Computed values

With DFT (r2SCAN), we obtain for Sc3Sn (space group No. 221) an elastic constant C11 of 111 GPa, an elastic constant C12 of 49.2 GPa and an elastic constant C44 of 59.6 GPa.

Calculations on HfFeCo2B (space group No. 123) with DFT (r2SCAN) yield a formation energy of -0.23 eV/atom.